Relaxed structures from a DFT study of the step N-H* + N-HfCl3* → (N)2HfCl2* + HCl (earlier: HfCl4 binds at N-H and loses Cl as HCl) on β-Si3N4(0001) with 6.0 NH2 and 6.0 NH per nm²

They can include metastable forms, forms that only their symmetry keeps from distorting, and reference structures, such as a clean host or a free molecule. Many lattices were held, and may come from another functional. Learned potentials proposed many of the starting structures, and made any amorphous part.

A slab (2 Cl, 43 H, 1 Hf, 69 N and 45 Si atoms), relaxed in r2SCAN+rVV10 with the first 60 atoms held:
160
Lattice="13.1581 0 0 -6.5791 11.3953 0 0 0 21" pbc="T T F"
H 10.907 0.976 4.75
H 6.859 1.361 4.75
H 1.971 1.461 4.75
H 4.328 4.775 4.75
H 0.28 5.159 4.75
H 8.55 5.26 4.75
H -2.251 8.573 4.75
H 6.859 8.958 4.75
H 1.971 9.058 4.75
H 4.546 1.866 5.11
H -0.657 2.727 5.11
H 9.268 3.005 5.109
H -2.033 5.664 5.11
H 5.922 6.525 5.11
H 2.69 6.803 5.109
H 4.546 9.463 5.11
H -0.657 10.323 5.11
H -3.89 10.602 5.109
N 8.772 0 5.947
Si 10.487 0.212 5.947
Si 7.731 1.378 5.947
Si 1.52 2.207 5.947
N -0.203 2.392 5.947
N 4.609 2.426 5.947
N 8.752 2.779 5.947
N 2.193 3.798 5.947
Si 3.908 4.011 5.947
Si 1.152 5.177 5.947
Si 8.099 6.006 5.947
N -1.97 6.225 5.947
N 6.376 6.19 5.947
N 2.173 6.577 5.947
N -4.386 7.597 5.947
Si -2.672 7.809 5.947
Si 7.731 8.975 5.947
Si 1.52 9.804 5.947
N -0.203 9.989 5.947
N 4.609 10.023 5.947
N -4.406 10.375 5.947
N 4.386 0 7.399
N 10.985 1.02 7.399
N 1.97 1.372 7.399
N 6.782 1.406 7.399
Si 5.059 1.591 7.399
Si -1.152 2.42 7.399
Si 9.251 3.586 7.399
N -2.193 3.798 7.399
N 4.406 4.818 7.399
N 0.203 5.205 7.399
N 8.549 5.171 7.399
Si -1.52 5.39 7.399
Si 5.427 6.218 7.399
Si 2.672 7.384 7.399
N 4.386 7.597 7.399
N -2.173 8.617 7.399
N 1.97 8.969 7.399
N 6.782 9.003 7.399
Si 5.059 9.188 7.399
Si -1.152 10.017 7.399
Si -3.908 11.183 7.399
Si 10.496 0.197 8.849
Si 7.736 1.389 8.848
N -0.222 2.401 8.839
N 4.624 2.419 8.847
N -1.96 6.213 8.845
N 6.365 6.186 8.843
N 2.19 6.582 8.843
Si 1.507 9.808 8.831
N -0.215 10.001 8.835
N -4.406 10.397 8.849
N 8.773 0.002 8.872
Si 1.504 2.213 8.855
N 8.747 2.796 8.852
N 2.195 3.801 8.875
Si 3.915 4.002 8.854
Si 1.157 5.187 8.853
Si 8.091 6.008 8.854
N -4.378 7.597 8.88
Si -2.657 7.8 8.861
Si 7.745 8.985 8.852
N 4.626 10.007 8.852
N 10.989 1.003 10.298
N 1.937 1.398 10.319
N 6.788 1.397 10.309
Si 5.066 1.589 10.307
Si -1.181 2.422 10.289
Si 9.223 3.602 10.321
N 4.426 4.791 10.315
N 0.215 5.223 10.305
N 8.53 5.181 10.315
Si -1.508 5.388 10.311
Si 5.439 6.194 10.315
Si 2.69 7.387 10.297
N -2.158 8.613 10.309
N 2.005 8.97 10.263
N 6.816 9 10.313
Si 5.099 9.168 10.302
Si -1.17 10.03 10.294
Si -3.933 11.221 10.309
N 4.364 0.015 10.383
N 10.94 3.803 10.398
N 4.406 7.583 10.403
N -0.151 10.064 11.632
Si 7.737 1.305 11.748
N -0.193 2.447 11.66
N 4.577 2.441 11.716
N 8.712 2.711 11.712
N 6.452 6.227 11.693
N -2.003 6.261 11.687
N 2.166 6.554 11.698
Si 1.521 9.827 11.662
N 4.604 10.046 11.682
N -4.419 10.352 11.696
Si 10.519 0.219 11.765
Si 1.488 2.237 11.787
Si 3.897 4.022 11.778
Si 1.14 5.174 11.775
Si 8.151 6.03 11.782
Si -2.62 7.852 11.802
Si 7.751 8.965 11.78
N 2.195 3.811 11.911
N -4.342 7.617 11.95
N 2.239 11.369 11.884
H 4.168 1.796 12.391
H 9.479 2.671 12.386
H -0.552 3.078 12.375
H -2.388 5.633 12.392
H 2.927 6.48 12.377
H 6.08 6.871 12.39
H -3.735 10.429 12.447
H 4.498 9.442 12.489
N 6.792 1.078 13.24
N 10.93 1.1 13.185
N 4.333 4.937 13.175
N 0.158 5.104 13.184
N 8.709 5.19 13.18
H 1.406 8.037 13.18
N -2.031 8.692 13.199
N 6.763 8.919 13.208
N 1.538 9.048 13.23
H 11.9 1.338 13.348
N 1.779 1.485 13.283
H 6.011 1.723 13.339
H 8.371 4.253 13.346
H 5.317 5.11 13.332
H 1.657 0.489 13.381
H -0.481 5.859 13.387
H 6.284 9.778 13.446
Hf -0.626 10.119 13.634
H 2.51 1.801 13.899
H 2.234 9.255 13.936
H 10.476 0.797 14.038
H 7.396 1.23 14.049
H 3.873 4.647 14.029
H 0.609 4.753 14.018
H 8.74 5.733 14.032
H -2.683 8.559 13.972
H 7.273 8.586 14.018
Cl 4.195 0.109 14.6
Cl 0.293 9.779 15.861

A slab (2 Cl, 43 H, 1 Hf, 69 N and 45 Si atoms), relaxed in rev-vdW-DF2 with the first 60 atoms held:
160
Lattice="13.1581 0 0 -6.5791 11.3953 0 0 0 21" pbc="T T F"
H 10.907 0.976 4.75
H 6.859 1.361 4.75
H 1.971 1.461 4.75
H 4.328 4.775 4.75
H 0.28 5.159 4.75
H 8.55 5.26 4.75
H -2.251 8.573 4.75
H 6.859 8.958 4.75
H 1.971 9.058 4.75
H 4.546 1.866 5.11
H -0.657 2.727 5.11
H 9.268 3.005 5.109
H -2.033 5.664 5.11
H 5.922 6.525 5.11
H 2.69 6.803 5.109
H 4.546 9.463 5.11
H -0.657 10.323 5.11
H -3.89 10.602 5.109
N 8.772 0 5.947
Si 10.487 0.212 5.947
Si 7.731 1.378 5.947
Si 1.52 2.207 5.947
N -0.203 2.392 5.947
N 4.609 2.426 5.947
N 8.752 2.779 5.947
N 2.193 3.798 5.947
Si 3.908 4.011 5.947
Si 1.152 5.177 5.947
Si 8.099 6.006 5.947
N -1.97 6.225 5.947
N 6.376 6.19 5.947
N 2.173 6.577 5.947
N -4.386 7.597 5.947
Si -2.672 7.809 5.947
Si 7.731 8.975 5.947
Si 1.52 9.804 5.947
N -0.203 9.989 5.947
N 4.609 10.023 5.947
N -4.406 10.375 5.947
N 4.386 0 7.399
N 10.985 1.02 7.399
N 1.97 1.372 7.399
N 6.782 1.406 7.399
Si 5.059 1.591 7.399
Si -1.152 2.42 7.399
Si 9.251 3.586 7.399
N -2.193 3.798 7.399
N 4.406 4.818 7.399
N 0.203 5.205 7.399
N 8.549 5.171 7.399
Si -1.52 5.39 7.399
Si 5.427 6.218 7.399
Si 2.672 7.384 7.399
N 4.386 7.597 7.399
N -2.173 8.617 7.399
N 1.97 8.969 7.399
N 6.782 9.003 7.399
Si 5.059 9.188 7.399
Si -1.152 10.017 7.399
Si -3.908 11.183 7.399
Si 1.511 9.803 8.847
N -0.216 10.003 8.849
N 8.773 0.001 8.892
Si 10.498 0.203 8.866
Si 7.729 1.388 8.864
Si 1.508 2.208 8.871
N -0.222 2.403 8.851
N 4.622 2.418 8.86
N 8.748 2.795 8.864
N 2.196 3.801 8.894
Si 3.917 4.009 8.871
Si 1.15 5.185 8.869
Si 8.096 6.002 8.871
N -1.961 6.213 8.858
N 6.366 6.188 8.856
N 2.193 6.58 8.855
N -4.377 7.597 8.899
Si -2.653 7.808 8.878
Si 7.739 8.983 8.868
N 4.625 10.007 8.864
N -4.406 10.396 8.861
N 10.995 1 10.328
N 1.93 1.393 10.348
N 6.786 1.403 10.338
Si 5.059 1.595 10.333
Si -1.173 2.425 10.313
Si 9.22 3.593 10.347
N 4.432 4.788 10.345
N 0.214 5.228 10.335
N 8.524 5.177 10.345
Si -1.515 5.394 10.336
Si 5.449 6.195 10.341
Si 2.688 7.376 10.324
N -2.151 8.612 10.341
N 2.001 8.965 10.29
N 6.816 9.005 10.343
Si 5.092 9.173 10.327
Si -1.162 10.034 10.322
Si -3.937 11.212 10.334
N 4.363 0.016 10.405
N 10.939 3.803 10.417
N 4.407 7.581 10.427
N -0.2 2.454 11.706
N 6.447 6.231 11.742
N -2.005 6.253 11.734
N 2.171 6.555 11.747
Si 1.526 9.819 11.704
N 4.602 10.04 11.727
N -0.153 10.075 11.681
N -4.413 10.353 11.744
Si 10.526 0.226 11.812
Si 7.728 1.306 11.791
Si 1.488 2.228 11.833
N 4.578 2.434 11.765
N 8.719 2.712 11.757
Si 3.903 4.026 11.824
Si 1.132 5.174 11.821
Si 8.154 6.022 11.827
Si -2.614 7.856 11.849
Si 7.743 8.965 11.825
N 2.24 11.37 11.937
N 2.195 3.809 11.96
N -4.342 7.617 12.001
H 4.141 1.777 12.427
H 9.506 2.653 12.424
H -0.554 3.115 12.412
H -2.419 5.616 12.43
H 2.952 6.464 12.419
H 6.079 6.905 12.428
H 4.474 9.416 12.528
H -3.699 10.409 12.482
N 10.93 1.12 13.241
N 4.333 4.957 13.228
N 0.139 5.09 13.237
N 8.729 5.178 13.233
H 1.416 8.007 13.215
N 6.777 1.087 13.296
N 1.777 1.467 13.338
N -2.027 8.7 13.258
N 6.745 8.908 13.261
N 1.537 9.029 13.28
H 1.663 0.459 13.425
H 11.907 1.367 13.405
H 5.985 1.739 13.377
H 8.4 4.227 13.391
H 5.324 5.146 13.379
H -0.513 5.848 13.436
H 6.256 9.771 13.505
Hf -0.613 10.132 13.698
H 2.507 1.789 13.966
H -2.69 8.557 14.033
H 2.241 9.237 13.992
H 10.474 0.802 14.099
H 7.383 1.259 14.111
H 3.877 4.652 14.09
H 0.606 4.753 14.079
H 8.74 5.725 14.094
H 7.267 8.575 14.076
Cl 4.197 0.098 14.697
Cl 0.355 9.831 15.921

A slab (2 Cl, 43 H, 1 Hf, 69 N and 45 Si atoms), relaxed in PBEsol with the first 60 atoms held:
160
Lattice="13.1581 0 0 -6.5791 11.3953 0 0 0 21" pbc="T T F"
H 10.907 0.976 4.75
H 6.859 1.361 4.75
H 1.971 1.461 4.75
H 4.328 4.775 4.75
H 0.28 5.159 4.75
H 8.55 5.26 4.75
H -2.251 8.573 4.75
H 6.859 8.958 4.75
H 1.971 9.058 4.75
H 4.546 1.866 5.11
H -0.657 2.727 5.11
H 9.268 3.005 5.109
H -2.033 5.664 5.11
H 5.922 6.525 5.11
H 2.69 6.803 5.109
H 4.546 9.463 5.11
H -0.657 10.323 5.11
H -3.89 10.602 5.109
N 8.772 0 5.947
Si 10.487 0.212 5.947
Si 7.731 1.378 5.947
Si 1.52 2.207 5.947
N -0.203 2.392 5.947
N 4.609 2.426 5.947
N 8.752 2.779 5.947
N 2.193 3.798 5.947
Si 3.908 4.011 5.947
Si 1.152 5.177 5.947
Si 8.099 6.006 5.947
N -1.97 6.225 5.947
N 6.376 6.19 5.947
N 2.173 6.577 5.947
N -4.386 7.597 5.947
Si -2.672 7.809 5.947
Si 7.731 8.975 5.947
Si 1.52 9.804 5.947
N -0.203 9.989 5.947
N 4.609 10.023 5.947
N -4.406 10.375 5.947
N 4.386 0 7.399
N 10.985 1.02 7.399
N 1.97 1.372 7.399
N 6.782 1.406 7.399
Si 5.059 1.591 7.399
Si -1.152 2.42 7.399
Si 9.251 3.586 7.399
N -2.193 3.798 7.399
N 4.406 4.818 7.399
N 0.203 5.205 7.399
N 8.549 5.171 7.399
Si -1.52 5.39 7.399
Si 5.427 6.218 7.399
Si 2.672 7.384 7.399
N 4.386 7.597 7.399
N -2.173 8.617 7.399
N 1.97 8.969 7.399
N 6.782 9.003 7.399
Si 5.059 9.188 7.399
Si -1.152 10.017 7.399
Si -3.908 11.183 7.399
N 6.37 6.192 8.849
Si 1.513 9.805 8.842
N -0.211 10.006 8.839
N -4.406 10.389 8.85
N 8.774 0.003 8.898
Si 10.499 0.206 8.863
Si 7.727 1.388 8.861
Si 1.506 2.21 8.859
N -0.222 2.406 8.851
N 4.617 2.422 8.851
N 8.752 2.791 8.859
N 2.195 3.802 8.894
Si 3.917 4.011 8.864
Si 1.15 5.185 8.862
Si 8.099 6 8.866
N -1.966 6.21 8.853
N 2.193 6.577 8.85
N -4.378 7.595 8.9
Si -2.655 7.807 8.873
Si 7.739 8.98 8.86
N 4.622 10.01 8.857
N 11.008 0.997 10.324
N 1.926 1.38 10.322
N 6.775 1.411 10.323
Si 5.048 1.599 10.323
Si -1.161 2.425 10.323
Si 9.224 3.579 10.346
N 4.44 4.799 10.328
N 0.206 5.231 10.321
N 8.527 5.166 10.332
Si -1.524 5.393 10.331
Si 5.455 6.207 10.331
Si 2.692 7.372 10.315
N -2.143 8.615 10.325
N 1.997 8.957 10.28
N 6.811 9.016 10.329
Si 5.088 9.178 10.318
Si -1.164 10.044 10.303
Si -3.933 11.203 10.317
N 4.359 0.018 10.384
N 10.943 3.797 10.428
N 4.408 7.587 10.422
N -0.177 2.461 11.722
N 8.724 2.682 11.75
N -2.017 6.252 11.728
N 6.46 6.26 11.727
N 2.183 6.547 11.739
Si 1.517 9.813 11.688
N 4.582 10.037 11.719
N -0.153 10.104 11.651
N -4.393 10.338 11.726
Si 10.507 0.226 11.796
Si 7.709 1.288 11.778
Si 1.519 2.227 11.791
N 4.551 2.429 11.751
Si 3.905 4.033 11.797
Si 1.137 5.172 11.792
Si 8.167 6.031 11.802
Si -2.602 7.869 11.836
Si 7.748 8.96 11.799
N 2.198 3.815 11.946
N 2.228 11.359 11.942
N -4.331 7.622 11.99
H 3.954 1.806 12.338
H 9.543 2.55 12.379
H -0.467 3.225 12.364
H -2.536 5.626 12.375
H 2.99 6.393 12.378
H 6.145 7.011 12.368
H -3.614 10.303 12.404
H 4.324 9.386 12.467
H 5.837 1.7 13.136
H 1.418 7.943 13.072
N 6.671 1.088 13.218
N 10.915 1.164 13.184
N 2.091 1.406 13.171
H 8.504 4.166 13.224
N 4.347 5.004 13.159
N 0.106 5.079 13.174
N 8.765 5.154 13.166
H 5.334 5.28 13.196
H -0.63 5.788 13.243
N -2.013 8.742 13.215
N 6.72 8.882 13.201
N 1.491 8.966 13.229
H 1.953 0.408 13.311
H 11.886 1.485 13.25
H 6.132 9.704 13.357
Hf -0.578 10.171 13.662
H 2.294 1.905 14.033
H -2.684 8.632 13.988
H 2.154 9.159 13.984
H 10.534 0.852 14.078
H 7.16 1.346 14.086
H 4.01 4.668 14.063
H 0.569 4.904 14.067
H 8.719 5.63 14.068
H 7.235 8.647 14.053
Cl -2.356 11.337 14.842
Cl 0.643 10.181 15.782
